Computed values

| Formula | Case | Theory | Result |
|---|---|---|---|
| gaseous Ba(tfac)2 | tfac: trifluoroacetylacetonato | PBE0-D3(BJ) | shortest Ba-O distance, centre to ligand 2.535 Å; longest Ba-O bond length, centre to ligand 2.554 Å; IAO atomic charge at the Ba center 1.89 e; net Bader charge on the Ba center 1.73 e |
| gaseous [Ba(OH)2]2 | - | PBE0-D3(BJ) | shortest Ba-O distance, centre to ligand 2.296 Å; longest Ba-O bond length, centre to ligand 2.690 Å; IAO atomic charge at the Ba center 1.91 e; net Bader charge on the Ba center 1.65 e; distance between the two central atoms 3.494 Å |